DFT results

DFT (LDA) run on MoNbTe8W2 (P3m1), at a pressure of 4 GPa finished: electronic density of states near the Fermi level (within about 0.4 eV) = 0.269 states/eV per atom
SevenNet-l3i5 (machine-learned potential) run on L12 Ni3Pt finished: mean atomic volume = 12.2 Å3/atom
rev-vdW-DF2 run on GeHf (F-43m) finished: mean atomic volume = 28.2 Å3/atom
DFT-PBE run on NbS8W3 (Pmm2) (remark: doubtful) finished: electronic density of states near the Fermi level (within about 0.4 eV) = 0.228 states/eV per atom
PBE+rVV10L run on MoTe2, nanosheet finished: electronic density of states near the Fermi level (within about 0.2 eV) = 0.241 states/eV per atom
DFT-PBEsol run on GeZrO3 (Pm-3m) finished: formation enthalpy = -2.11 eV per atom
MACE-MPA-0 (machine-learned potential) run on MoSi4Ti2Zr (Pm), +3.6% uniaxial deformation along [100], cell otherwise fixed finished: strain energy = 16.14 meV per atom, stress along the uniaxial loading direction (positive for tension) = 9.037 GPa
PW91 run on Cd2CsF6Rb (Fm-3m), -2% [111] uniaxial strain finished: average electron effective mass = 0.41 m_e
DFT-PBE run on Nb4Co7Cu (P2/m), +0.5% uniaxial strain along [001] finished: mean atomic volume = 12.8 Å3/atom
PET-OMAD-S (machine-learned potential) run on BiNb2S4Sb (P-3m1) finished: C44 = 6.84 GPa, Poisson's ratio (Voigt–Reuss–Hill average) = 0.367
PET-MAD-S 1.6 (machine-learned potential) run on scotlandite (O3PbS), under biaxial strain of +2.25% in the (010) plane finished: strain energy = 4.549 meV per atom, mean in-plane stress σ_∥ (positive = tensile) = 2.038 GPa
SevenNet-0 (machine-learned potential) run on Al2InO6Sc (R3), under biaxial strain of +1% in the (10-10) plane finished: strain energy = 1.782 meV per atom, mean in-plane stress σ_∥ (positive = tensile) = 2.748 GPa
DFT-PBE run on NbO6Pb2Zr (P4/mmm), under biaxial strain of -3% in the (001) plane finished: lattice constant a = 4.012 Å, c-axis length = 8.465 Å, volumetric mass density = 8.465 g/cm³, mean nearest-neighbour (NN) spacing = 2.184 Å, shortest O–neighbor distance in the first coordination shell = 2.006 Å, longest center-to-vertex distance in the O coordination polyhedron = 2.168 Å
DFT (r2SCAN) run on Ge4Ni2PdPt (Pm), under biaxial strain of -1% in the (001) plane finished: strain energy = 2.302 meV per atom, mean in-plane stress σ_∥ (positive = tensile) = -2.365 GPa
GFN1-xTB (tight binding) run on ordered Sn0.4Si0.6 (Imm2) finished: mean atomic volume = 25.7 Å3/atom
DFT (r2SCAN) run on AlAsGa2P2 (P3m1) finished: m_h* (harmonic average over directions) = 0.220 m_e